cubic Sc₆In₂N (scandium indium nitride) [Fm3̄m]
functional: r²SCAN
mean Bader charge (Sc): 1.28 e
mean Bader charge (In): -2.45 e
mean Bader charge (N): -2.13 e

Cu3Ag2Au4 [C2/m]
functional: r²SCAN
colour CIELAB (L*): 85
colour CIELAB (a*): 4
colour CIELAB (b*): 13
colour CIELAB (C*): 14

tetragonal SrPd₂GaGe (strontium palladium gallium germanide) [P4/nmm]
functional: r²SCAN
interband ε2 (0.5 eV): 84
interband ε2 (0.75 eV): 50
interband ε2 (1 eV): 27
interband ε2 (1.25 eV): 20
interband ε2 (1.5 eV): 16
interband ε2 (2 eV): 9.3

C4H17MnN3O10S [P-1]
functional: r²SCAN+U+rVV10
electron effective mass: 30.00 electron masses

tetragonal In₃SbTe₂ [I4/mmm]
functional: r²SCAN+rVV10
colour CIELAB (L*): 80
colour CIELAB (a*): -4
colour CIELAB (b*): -3
colour CIELAB (C*): 5

orthorhombic Mo-Co-Rh compound MoCo₂Rh [Ama2]
functional: r²SCAN
states at the Fermi level: 0.61 per eV per atom

tetragonal Ti₂MnPtC (titanium manganese platinum carbide) [P4/mmm]
functional: r²SCAN
quadrupole coupling size (Mn): 72.9 MHz
highest NQR line (Mn): 21.9 MHz
field gradient Vzz (C): 0.41 ×10²¹ V/m²
field gradient's asymmetry (C): 0.00

orthorhombic Ca-Ag-Al compound Ca₂Ag₃Al [Fmmm]
functional: r²SCAN
computed band gap: 0.0 eV

monoclinic Na₂SnF₄ (sodium tin fluoride) [C2/c]
functional: HSE
computed band gap: 5.4 eV

Zr5TiIr6 [C2/m]
functional: r²SCAN
absorption of a small sphere in water (400 to 700 nm): 10 μm²/μm³
absorption of a small sphere in water (700 to 1350 nm): 4.4 μm²/μm³

Sc2InSb [I-4m2]
functional: r²SCAN
formation energy: -0.7 eV per atom

Sc3Zr3MnSb2 [P-62m]
functional: r²SCAN
shear modulus: 38.8 GPa
Young's modulus: 99.9 GPa
Poisson ratio: 0.29
density: 5.79 g/cm³
hydrostatic bulk modulus: 72.3 GPa
universal anisotropy index: 1.3

trigonal LaCoIrO₆ (lanthanum cobalt iridium oxide) [P312]
functional: HSE
sizes of the largest moments within atomic spheres (Ir): 1.18 μB
sizes of the largest moments within atomic spheres (O): 0.19 μB

Cu(O2)(SeO3) [P212121]
functional: r²SCAN
volume: 15 Å³ per atom

tetragonal V-Fe-Ir compound VFe₂Ir [P4/mmm]
functional: r²SCAN
volume: 13 Å³ per atom

hexagonal CeHBrCl [P6₃mc]
functional: r²SCAN+rVV10
field gradient Vzz (H): -0.42 ×10²¹ V/m²
field gradient's asymmetry (H): 0.00
quadrupole coupling size (H): 0.029 MHz
highest NQR line (H): 0.022 MHz
field gradient Vzz (Br): 2.21 ×10²¹ V/m²
field gradient's asymmetry (Br): 0.10

triclinic CrVO₃ (chromium vanadium oxide) [P1]
functional: HSE
computed least direct gap: 2.64 eV

hexagonal TiNb₂AlB₈ (titanium niobium aluminum boride) [P6/mmm]
functional: r²SCAN
permittivity at 633 nm (ε1): -1.6
permittivity at 633 nm (ε2): 24

MgHfO3 [Cmcm]
functional: r²SCAN
electron mass (along a): 0.41 m_e
electron mass (along c): 0.42 m_e
electron mass (along b): 0.45 m_e

hexagonal Sr-Rh-Ga compound SrRhGa₃ [P6₃/mmc]
functional: r²SCAN
unscreened plasma energy of free electrons: 4.54 eV
least unscreened plasma energy over polarisations: 3.72 eV
lowest plasmon: 12.79 eV
plasmonic quality −ε1/ε2 at 633 nm: 0.46
sunlight absorbed by an opaque piece: 41 %
daylight through a 10 nm film: 35 %

rhombohedral CsEu(SeO₄)₂ [R3̄]
functional: r²SCAN
formation energy: -1.5 eV per atom

monoclinic Ni₈Ir₂Ge (nickel iridium germanide) [C2/m]
functional: r²SCAN
site moments (Ir): 0.43 μB

U2Re2C3 [C2/m]
functional: r²SCAN
states at the Fermi level per eV per atom of its element (U 6d): 0.16
states at the Fermi level per eV per atom of its element (U 5f): 0.98
states at the Fermi level per eV per atom of its element (Re 5d): 0.38
states at the Fermi level per eV per atom of its element (C 2p): 0.079

trigonal MnIrAsO₆ [P3̄1c]
functional: r²SCAN+U
bulk over shear modulus: 1.85
longitudinal sound speed: 5.57 km/s
transverse sound speed: 3.12 km/s
mean sound speed: 3.47 km/s
Debye temperature: 469 K
minimum lattice thermal conductivity: 1.4 W/(m K)

trigonal SrFeIO₆ [P312]
functional: r²SCAN
sizes of spin moments (with spin-orbit coupling, Fe): 3.92 μB

Pd4AgSe [P21/m]
functional: r²SCAN
mean Bader charge (Pd): -0.02 e
mean Bader charge (Ag): 0.17 e
mean Bader charge (Se): -0.07 e

monoclinic UMo₅O₁₆
functional: r²SCAN+U
shear modulus: 62.4 GPa
Young's modulus: 160 GPa
Poisson ratio: 0.29
density: 5.51 g/cm³
hydrostatic bulk modulus: 121 GPa
universal anisotropy index: 0.70

monoclinic Cr₂N (chromium nitride) [P2/c]
functional: r²SCAN
elastic constant (C11): 311 GPa
elastic constant (C12): 89.1 GPa
elastic constant (C13): 65.7 GPa
elastic constant (C22): 276 GPa
elastic constant (C23): 59.9 GPa
elastic constant (C33): 350 GPa

trigonal K₃Li₂PtF₉ (potassium lithium platinum fluoride) [P3̄m1]
functional: r²SCAN
field gradient Vzz (Li): 0.197 ×10²¹ V/m²
field gradient's asymmetry (Li): 0.00
quadrupole coupling size (Li): 0.191 MHz
highest NQR line (Li): 0.095 MHz

tetragonal BeAm₂Si₂O₇ [P4̄2₁m]
functional: r²SCAN
nearest neighbours (Si–O): 1.61 Å
nearest neighbours (Be–O): 1.67 Å
nearest neighbours (Am–O): 2.46 Å

tetragonal Sc-Co-Al compound Sc₄CoAl₃ [P4/mmm]
functional: r²SCAN
interband ε2 (3 eV): 16
interband ε2 (5 eV): 6.7

monoclinic Sn₄PSe₃ [P2/c]
functional: r²SCAN+rVV10
resistivity times mean free path along worst axis: 23.8 ×10⁻¹⁶ Ω m²